Crystal & System & Method & Remark & Distance of the departing nitrogen atom from the attacked aluminum atom [angstrom] & r(Al_attacked–O_molecule) [angstrom] & d(O_molecule–H_transferred) [angstrom] & d(N_leaving–H_transferred) [angstrom] \\
\hline
amorphous Al3O3N & reaction Al-N + H2O → Al-OH + H-N of one molecule with one Al-N bond, at one 1.87 Å bond picked for a low transition state, with the attacked Al bonded to 2 O and 2 N, and the leaving N to 4 Al at angles of 82°, 110° and 156° to the bond, with the molecule beside it, before it reacts & r2SCAN+rVV10 & a learned potential made the glass; other bonds change too & 1.94 & 1.99 & 0.99 & 2.52 \\